Calculated properties

LDA predicts that Al$_{5}$CoIr$_{4}$ in P4/mmm (remark: doubtful: it includes the strain energy of another functional's geometry) has a formation energy of -0.87 eV/atom.